Computed values

1. Al2Ga2Li4Se3S5 (#1): HSE06 computed direct band gap 4.152 eV
2. AlFeGe (#107): PBEsol bulk modulus B0 153 GPa